Simulation summary

Within DSH, MgCr2O4 (space group Fd-3m) (remark: not the ground state) is found to have a magnetic moment of 0.86 μB/atom.

Within GGA-PBEsol, monoclinic BaGd₂Se₃ (space group C2/m, monoclinic) (+0.8% biaxial strain in the (100) plane) is found to have a magnetic moment of 0.00 μB/atom.